DFT results

* Ba2SiSe2S2 (P21/m): r2SCAN+rVV10 ratio of bulk modulus to shear modulus 1.82, compressional wave velocity 3.71 km s⁻¹, shear wave velocity 2.09 km s⁻¹, mean sound velocity vm 2.33 km s⁻¹, Debye temperature (ΘD) 227 K, minimal lattice thermal conductivity (k_min) 0.47 W m-1 K-1
* tetragonal Ag5 Al2 Mg1 (I4/mmm): r²SCAN (remark: metallic, and in good metals electrons carry most of the heat) ratio of bulk modulus to shear modulus 3.28, compressional wave velocity 4.32 km s⁻¹, shear wave velocity 2.01 km s⁻¹, mean sound velocity vm 2.26 km s⁻¹, Debye temperature (ΘD) 263 K, minimal lattice thermal conductivity (k_min) 0.71 W m-1 K-1
* V2Cu3Ga8 (I-43d): r²SCAN (remark: metallic, and in good metals electrons carry most of the heat) ratio of bulk modulus to shear modulus 1.68, compressional wave velocity 5.30 km s⁻¹, shear wave velocity 3.05 km s⁻¹, mean sound velocity vm 3.39 km s⁻¹, Debye temperature (ΘD) 406 K, minimal lattice thermal conductivity (k_min) 1.0 W m-1 K-1
* tetragonal Al4 Pd8 Y1 (I4/mmm): r²SCAN (remark: metallic, and in good metals electrons carry most of the heat) ratio of bulk modulus to shear modulus 2.79, compressional wave velocity 5.09 km s⁻¹, shear wave velocity 2.51 km s⁻¹, mean sound velocity vm 2.82 km s⁻¹, Debye temperature (ΘD) 335 K, minimal lattice thermal conductivity (k_min) 0.90 W m-1 K-1
* Ag12Zn3In (P4/mmm): r²SCAN (remark: metallic, and in good metals electrons carry most of the heat) ratio of bulk modulus to shear modulus 3.58, compressional wave velocity 3.76 km s⁻¹, shear wave velocity 1.70 km s⁻¹, mean sound velocity vm 1.91 km s⁻¹, Debye temperature (ΘD) 222 K, minimal lattice thermal conductivity (k_min) 0.60 W m-1 K-1
* orthorhombic Pt3 W5 (Cmmm): r²SCAN (remark: metallic, and in good metals electrons carry most of the heat) ratio of bulk modulus to shear modulus 2.27, compressional wave velocity 5.00 km s⁻¹, shear wave velocity 2.64 km s⁻¹, mean sound velocity vm 2.95 km s⁻¹, Debye temperature (ΘD) 353 K, minimal lattice thermal conductivity (k_min) 0.92 W m-1 K-1
* orthorhombic Al5 Sb3 Te3 (Pmm2): r2SCAN+rVV10 ratio of bulk modulus to shear modulus 1.79, compressional wave velocity 4.07 km s⁻¹, shear wave velocity 2.31 km s⁻¹, mean sound velocity vm 2.57 km s⁻¹, Debye temperature (ΘD) 244 K, minimal lattice thermal conductivity (k_min) 0.49 W m-1 K-1
* Hf4AgIn3 (I4/mmm): r²SCAN (remark: metallic, and in good metals electrons carry most of the heat) ratio of bulk modulus to shear modulus 2.22, compressional wave velocity 3.89 km s⁻¹, shear wave velocity 2.07 km s⁻¹, mean sound velocity vm 2.31 km s⁻¹, Debye temperature (ΘD) 250 K, minimal lattice thermal conductivity (k_min) 0.59 W m-1 K-1
* hexagonal Ga3 Nb1 Ti5 (P63/mcm): r²SCAN (remark: metallic, and in good metals electrons carry most of the heat) ratio of bulk modulus to shear modulus 1.69, compressional wave velocity 6.18 km s⁻¹, shear wave velocity 3.55 km s⁻¹, mean sound velocity vm 3.95 km s⁻¹, Debye temperature (ΘD) 465 K, minimal lattice thermal conductivity (k_min) 1.2 W m-1 K-1
* Li9NS3 (Pm-3m): r²SCAN ratio of bulk modulus to shear modulus 1.17, compressional wave velocity 7.86 km s⁻¹, shear wave velocity 4.97 km s⁻¹, mean sound velocity vm 5.47 km s⁻¹, Debye temperature (ΘD) 698 K, minimal lattice thermal conductivity (k_min) 1.8 W m-1 K-1
* Gd3AlO (Pm-3m): r²SCAN (remark: metallic, and in good metals electrons carry most of the heat) ratio of bulk modulus to shear modulus 1.65, compressional wave velocity 4.43 km s⁻¹, shear wave velocity 2.57 km s⁻¹, mean sound velocity vm 2.85 km s⁻¹, Debye temperature (ΘD) 303 K, minimal lattice thermal conductivity (k_min) 0.68 W m-1 K-1
* monoclinic Ta5 W1 (C2/m): r²SCAN (remark: metallic, and in good metals electrons carry most of the heat) ratio of bulk modulus to shear modulus 2.95, compressional wave velocity 4.29 km s⁻¹, shear wave velocity 2.07 km s⁻¹, mean sound velocity vm 2.33 km s⁻¹, Debye temperature (ΘD) 266 K, minimal lattice thermal conductivity (k_min) 0.69 W m-1 K-1
* cubic Al1 Cu1 Mn4 Se8 (F-43m): r²SCAN (remark: metallic, and in good metals electrons carry most of the heat) ratio of bulk modulus to shear modulus 3.15, compressional wave velocity 4.39 km s⁻¹, shear wave velocity 2.07 km s⁻¹, mean sound velocity vm 2.33 km s⁻¹, Debye temperature (ΘD) 250 K, minimal lattice thermal conductivity (k_min) 0.62 W m-1 K-1
* BaCa2As2 (P-3m1): r2SCAN+rVV10 ratio of bulk modulus to shear modulus 1.73, compressional wave velocity 4.35 km s⁻¹, shear wave velocity 2.48 km s⁻¹, mean sound velocity vm 2.76 km s⁻¹, Debye temperature (ΘD) 257 K, minimal lattice thermal conductivity (k_min) 0.51 W m-1 K-1
* tetragonal Am1 Cl1 O1 (P4/nmm): r²SCAN ratio of bulk modulus to shear modulus 2.05, compressional wave velocity 3.78 km s⁻¹, shear wave velocity 2.06 km s⁻¹, mean sound velocity vm 2.29 km s⁻¹, Debye temperature (ΘD) 259 K, minimal lattice thermal conductivity (k_min) 0.63 W m-1 K-1
* Sc5Rh6Au (Immm): r²SCAN (remark: metallic, and in good metals electrons carry most of the heat) ratio of bulk modulus to shear modulus 2.80, compressional wave velocity 5.13 km s⁻¹, shear wave velocity 2.52 km s⁻¹, mean sound velocity vm 2.83 km s⁻¹, Debye temperature (ΘD) 333 K, minimal lattice thermal conductivity (k_min) 0.88 W m-1 K-1